DFT-r2SCAN run on Ca2LaO6As in Cmc2_1, no. 36, no spin finished: mean atomic volume = 15 Å3/atom
DFT-r2SCAN run on SnCa6O8 in Fm-3m, no. 225 finished: modulus of rigidity = 71 GPa, modulus of elasticity = 174 GPa
DFT-r2SCAN run on BiZrO4 in P2/c, (012) surface (remark: perhaps lowered by a distortion) finished: specific surface energy = 0.7 J/m2
r2SCAN+rVV10 run on ordered Mg0.8Cd0.2S in P3m1, no. 156 finished: mass per unit volume = 2.67 g/cc, E_hull (compound itself excluded from the hull) = 43 meV atom⁻¹, cohesive energy per atom = 3.87 eV atom⁻¹
r2SCAN+U run on TiCu8Sr7O16 in I4/mmm, no. 139 finished: modulus of rigidity = 66 GPa, modulus of elasticity = 170 GPa
DD-RSH-CAM run on ScAlO3 perovskite in Pnma finished: calculated DD-RSH-CAM direct–fundamental gap difference Eg,dir − Eg = 0.18 eV
DFT-r2SCAN run on AlZn2Sr2 in Immm, no. 71 finished: magnetic moment = 0.0 μB per atom
r2SCAN+rVV10 run on Mn15LuSr8Sb16 in Cm, no. 8 finished: mean atomic volume = 28 Å3/atom
DFT-HSE06 run on AlTaO4 in C2/m finished: E_f = -3.1 eV atom⁻¹
DFT-r2SCAN run on chalcopyrite magnesium germanium arsenide finished: mass per unit volume = 4.15 g/cc, E_hull (compound itself excluded from the hull) = 8 meV atom⁻¹, cohesive energy per atom = 3.19 eV atom⁻¹
DFT (LDA) run on MoMgSc in P4/nmm, no. 129 finished: mean atomic volume = 19 Å3/atom
DFT-r2SCAN run on Co7Mn2Er3 in R-3m, no. 166, (01-12) surface finished: specific surface energy = 1.8 J/m2